Calculated properties

Au2La5Ru2 (space group Cmce)
functional: r²SCAN
formation energy: -0.54 eV/atom

HfPd5 (space group C2/m)
functional: r²SCAN
imaginary dielectric function ε2 (interband only) at 0.5 eV: 39
imaginary dielectric function ε2 (interband only) at 0.75 eV: 38
imaginary dielectric function ε2 (interband only) at 1 eV: 35
imaginary dielectric function ε2 (interband only) at 1.25 eV: 31
imaginary dielectric function ε2 (interband only) at 1.5 eV: 28
imaginary dielectric function ε2 (interband only) at 2 eV: 23

HfIrZn2 (space group Pmmn)
functional: r²SCAN
minimum Ir–Zn interatomic distance: 2.64 angstrom
minimum Hf–Ir interatomic distance: 2.71 angstrom

Ba5Si (space group C2/m)
functional: r²SCAN
bulk modulus K: 10 GPa